Task: estimate the r²SCAN+rVV10 and r²SCAN result for gamma-InSe (remark: signs depend on the cell's orientation).
Answer: piezoelectric stress coefficient (e15) 0.04 C/m², piezoelectric stress coefficient (e22) -0.02 C/m², piezoelectric stress coefficient (e31) 0.02 C/m² and piezoelectric stress coefficient (e33) 0.00 C/m²

Task: estimate the r²SCAN+rVV10 and r²SCAN result for BaAg2SiTeSe3 (P1) (remark: signs depend on the cell's orientation).
Answer: piezoelectric stress coefficient (e21) 0.00 C/m², piezoelectric stress coefficient (e22) 0.27 C/m², piezoelectric stress coefficient (e23) 0.07 C/m², piezoelectric stress coefficient (e24) -0.06 C/m², piezoelectric stress coefficient (e25) 0.00 C/m² and piezoelectric stress coefficient (e26) -0.15 C/m²